Calculated properties

HSE06 with spin-orbit coupling where it matters, over all directions gives PtGeTe in P213 a mean electron mass of 0.96 electron masses.

r²SCAN+rVV10, without spin-orbit coupling, over all directions gives anti-K2NiF4-type Sr4P2O a mean electron mass of 0.33 electron masses.

HSE06 with spin-orbit coupling where it matters, over all directions gives lithium scandium tungstate (LiScW2O8) in C2/c (carriers: electrons) a mean electron mass of 3.22 electron masses.

r²SCAN, without spin-orbit coupling, over all directions gives zinc-blende magnesium telluride a mean electron mass of 0.20 electron masses.

HSE06 with spin-orbit coupling where it matters, over all directions predicts that Ag2MgSnS4 in P-42m has a mean electron mass of 0.24 electron masses.

r²SCAN, without spin-orbit coupling, over all directions predicts that Sr3Sc4O9 in R3 has a mean electron mass of 2.17 electron masses.

r²SCAN, without spin-orbit coupling, over all directions predicts that K2BeSe2 in Ibam has a mean electron mass of 0.30 electron masses.

DFT-r2SCAN predicts that InAl3P4 in P-43m has a mean electron mass of 0.46 electron masses.

r²SCAN, without spin-orbit coupling, over all directions gives zinc-blende ZnPo a mean electron mass of 0.02 electron masses.

r²SCAN, without spin-orbit coupling, over all directions gives ordered MgGe0.5Si0.5N2 in Pmn2_1 a mean electron mass of 0.31 electron masses.

DFT-r2SCAN gives GaBr2 in Pnna a mean electron mass of 1.11 electron masses.

DFT-r2SCAN predicts that Ba2HfO4 in I4/mmm has a mean electron mass of 0.56 electron masses.

r²SCAN+rVV10 predicts that Cu9In11Se20 in I-4 has a mean electron mass of 1.05 electron masses.

HSE06 with spin-orbit coupling where it matters, over all directions gives MgBeSn2P4 in I-4 a mean electron mass of 0.30 electron masses.

DFT-r2SCAN predicts that GaS in R3m has a mean electron mass of 0.45 electron masses.

r²SCAN+rVV10, without spin-orbit coupling, over all directions gives ordered Mg0.125Cd0.875Te in F-43m a mean electron mass of 0.11 electron masses.

r²SCAN+rVV10, without spin-orbit coupling, over all directions gives CdSbSe2Cl in Pnma a mean electron mass of 0.36 electron masses.

r²SCAN+rVV10, without spin-orbit coupling, over all directions gives RbTlGeS3 in C2/m a mean electron mass of 1.09 electron masses.

r²SCAN, without spin-orbit coupling, over all directions predicts that Sr2Ag2ZrS5 in C2/m has a mean electron mass of 0.57 electron masses.

r²SCAN, without spin-orbit coupling, over all directions predicts that In3Sb5O12 in I-43m has a mean electron mass of 1.11 electron masses.

DFT-r2SCAN predicts that LiTl(CN)4 in P-43m has a mean electron mass of 18.94 electron masses.

r²SCAN+rVV10, without spin-orbit coupling, over all directions gives InSbTe3 in R3m a mean electron mass of 0.21 electron masses.

r²SCAN, without spin-orbit coupling, over all directions predicts that pyrochlore yttrium hafnate in Fd-3m has a mean electron mass of 0.72 electron masses.

r²SCAN+rVV10, without spin-orbit coupling, over all directions gives lithium zirconium chloride (Li2ZrCl6) in P-31m a mean electron mass of 5.00 electron masses.

r²SCAN, without spin-orbit coupling, over all directions predicts that Ga4GeSb2Se in I-4 has a mean electron mass of 0.06 electron masses.

HSE06 with spin-orbit coupling where it matters, over all directions predicts that defect chalcopyrite zinc gallium selenide has a mean electron mass of 0.18 electron masses.

HSE06 with spin-orbit coupling where it matters, over all directions predicts that RhSbS in P2_13 has a mean electron mass of 2.16 electron masses.

r²SCAN+rVV10, without spin-orbit coupling, over all directions gives YMoN3 in Pna2_1 a mean electron mass of 0.88 electron masses.

HSE06 with spin-orbit coupling where it matters, over all directions predicts that Cu2SiO3 in Cmc21 has a mean electron mass of 0.72 electron masses.

HSE06 with spin-orbit coupling where it matters, over all directions predicts that AgZn2InS4 in I-4 has a mean electron mass of 0.20 electron masses.

r²SCAN+D4, without spin-orbit coupling gives IrSbTe in P2_13 a mean electron mass of 0.91 electron masses.

r²SCAN+rVV10, without spin-orbit coupling, over all directions predicts that HgGa4As4S in R3m has a mean electron mass of 0.06 electron masses.